Simulation summary

BN (F-43m), C on N's site next to a vacancy of N, charge -1, spin 1/2, about Cs symmetry, nucleus: B with 4 N at 1.55 to 1.57 Å, 4.5 Å from the atom with the most spin; DFT-HSE06; e²qQ/h for ¹¹B: -0.24 MHz; asymmetry of the EFG tensor: 0.64; Voronoi atomic spin population ρ: 0.006 electrons; integrated s spin density inside the atomic PAW sphere: 0.001 electrons; p-projected spin magnetization within the atom's PAW sphere: 0.001 electrons